According to DFT (LDA), a neutral S vacancy (site 4 of 4) in MoW3S8 [Imm2] (24-atom cell, from the pure elements) (remark: doubtful: it includes the strain energy of another functional's geometry) has a defect formation enthalpy ΔHf of 3.96 eV.
According to DFT (PBEsol), a neutral Sc-site vacancy (site 1 of 2) in LaYSc2O6 [R3] (pure-element reservoirs, 30-atom supercell) has a defect formation enthalpy ΔHf of 11.19 eV.
According to MACE-MPA-0 (machine-learned potential), a neutral S-on-Cu antisite defect (10-fold site) in KCu3S2 [C2/m] (pure-element reservoirs, 36-atom supercell) has a defect formation enthalpy ΔHf of 0.92 eV.
At the DFT (PBEsol) level, a neutral S-site vacancy in CdHgSSe [R3m] (28-atom supercell, -3% in-plane biaxial strain, (0001)-oriented in the ordered crystal's frame, pure-element reservoirs) shows a defect formation enthalpy ΔHf of 1.52 eV.